Calculated properties

1. hexagonal Ba3ScTe2Se3 [#193]: r2SCAN+rVV10 (remark: metallic, and in good metals electrons carry most of the heat) average sound velocity vm 2.00 km s⁻¹, max. P-wave velocity VP over all directions 3.57 km s⁻¹, min. single-crystal sound speed (all directions) 1.54 km s⁻¹, polycrystalline specific acoustic impedance ρv_L 18.5 MRayl, minimum lattice thermal conductivity at 300 K (Cahill model) 0.38 W m-1 K-1
2. MgTiN2 [R-3m]: r²SCAN average sound velocity vm 6.94 km s⁻¹, max. P-wave velocity VP over all directions 10.90 km s⁻¹, min. single-crystal sound speed (all directions) 5.55 km s⁻¹, polycrystalline specific acoustic impedance ρv_L 43.5 MRayl, minimum lattice thermal conductivity at 300 K (Cahill model) 1.71 W m-1 K-1
3. triclinic CsNbO3 [#2]: r2SCAN+rVV10 average sound velocity vm 1.93 km s⁻¹, max. P-wave velocity VP over all directions 4.61 km s⁻¹, min. single-crystal sound speed (all directions) 1.08 km s⁻¹, polycrystalline specific acoustic impedance ρv_L 15.7 MRayl, minimum lattice thermal conductivity at 300 K (Cahill model) 0.51 W m-1 K-1